First-principles data

Compound & Space group & Case & Functional & Result \\
\hline
hexagonal RbNaSe & #194 & - & r2SCAN+rVV10 & decomposition energy (negative if stable) 57 meV atom⁻¹ \\
monoclinic iron(III) antimonate (FeSbO$_4$) & #13 & - & r2SCAN+U & theoretical E$_{gap}$ 2.71 eV \\
Li2SrAs2 & C2/m & - & HSEsol & formation energy from the elements -0.92 eV/atom \\
triclinic LiBeBO$_3$ & #1 & - & DFT (r2SCAN) & formation energy from the elements -2.64 eV/atom \\
Li5Mn3F12 & P1 & - & r2SCAN+U & density 3.36 g/cc; decomposition energy (negative if stable) 24 meV atom⁻¹ \\
CrB-type SrSi & Cmcm & - & derived from the RPA on formation and cohesion (on PBEsol's orbitals) & RPA formation energy of the compound per Sr atom -0.99 eV \\
rhombohedral RbFe(CO$_3$)$_2$ & #166 & - & hybrid DFT (HSE06) & magnetization M 0.00 Bohr magnetons per atom \\
hexagonal magnesium tellurite (MgTeO$_3$) & #186 & - & r2SCAN+rVV10 & magnetization M 0.00 Bohr magnetons per atom \\
orthorhombic cesium tin tribromide (CsSnBr$_3$) & #33 & - & r2SCAN+rVV10 & formation energy from the elements -1.36 eV/atom \\
perovskite scandium chromite & - & - & a study of an altermagnet's splitting in HSE06 (with r2SCAN+U's k-mesh correction) & average altermagnetic spin splitting (HSE06) 0.025 eV \\
hexagonal Y$_3$ZrSb$_5$ & #193 & - & DFT (r2SCAN) & V/N 26.2 Å3/atom \\
cubic VW$_3$ & #225 & (111) slab & DFT (r2SCAN) & specific surface energy 3.77 J m⁻² \\
monoclinic seleninyl bromide (SeOBr$_2$) & #14 & - & r2SCAN+D4 & V/N 28.6 Å3/atom \\
orthorhombic palladium chloride (PdCl$_2$) & #74 & - & hybrid DFT (HSE06) & theoretical E$_{gap}$ 1.50 eV \\
La2NiFeO6 & R-3 & - & DFT (r2SCAN) & maximum magnetic moment on an individual atom 3.72 Bohr magnetons; net magnetization 0.10 T; absolute spin polarisation at the Fermi level 100 %; energy of the lowest non-ferromagnetic order relative to the ferromagnetic state -37 meV per magnetic atom \\
LaPt2Sn2 & P4/nmm & - & DFT (r2SCAN) & V/N 22.8 Å3/atom \\